Calculated properties

r2SCAN+D3(BJ) run on Nb2ZrHf2S10 (P1), neutral antisite Hf on the Nb sublattice (HfNb) (site 1 of 2), 30-atom cell, from the pure elements finished: defect formation enthalpy ΔHf = -1.8 eV